Simulation summary

optB86b-vdW predicts that orthorhombic NiPd3Cu2Sn2 (No. 47) (remark: doubtful: it includes the strain energy of another functional's geometry) has an energy of mixing from Pd2CuSn and Ni2CuSn in the Pmmm structure of 8.881 meV/atom.